Simulation summary

Q: What does r2SCAN give for a complex of an Y substitutional on Al and the O self-interstitial in corundum (alumina) (charge 0, C1 symmetry, local vibrational mode: the 2nd highest of 2, mainly a stretch of Al-O) (remark: its lab check passed, but had no case like this; may lie within the host's longitudinal optical band)?
A: The harmonic ¹⁶O → ¹⁸O isotope shift for the defect O atom is -6.7 cm⁻¹.

Task: estimate the r2SCAN+rVV10//rev-vdW-DF2 result for CH3NC(CH3)NCH2 adsorbed on Ru(10-15) precovered with 3.0 O per nm² (1.35 nm² cell) (remark: the same calculation in rev-vdW-DF2 missed its lab check on clean surfaces).
Answer: adsorption energy, with more negative values meaning stronger binding -3.76 eV and shift in adsorption energy vs. the clean surface (positive if weaker) 0.37 eV